Simulation summary

* TiNbCN (P4mm), neutral niobium vacancy (VNb) (next to 1 C and 5 N), 32-atom supercell: r2SCAN meta-GGA mean outward relaxation of the nearest neighbours around the defect 0.041 Å, largest displacement of a host atom 0.115 Å